Calculated properties

formula; space group; theory; low-frequency dielectric constant
langasite-type BTGS; -; r2SCAN; 12
actinium oxybromide; P4/nmm, #129; r²SCAN+rVV10; 12